Calculated properties

crystal & case & theory & remark & ¹⁷O quadrupole coupling C_Q (eQV_zz/h) [MHz] & quadrupolar asymmetry \\
\hline
reduced-density amorphous InGaZnO$_{4}$ (ρ = 5.24 g cm⁻³) & O atom (bonded to 1 In and 2 Ga; 2.90 Å from the defect) at interstitial H (charge -1; as H on metal; nearest metals Zn at 1.8 Å, In at 1.9 Å, In at 2.8 Å, Ga at 2.8 Å and In at 3.1 Å) & r²SCAN & such values missed their lab check; a learned potential made the glass; usually not the lowest form at this charge; the sign means little, as η is near 1 & -5.98 & 0.95 \\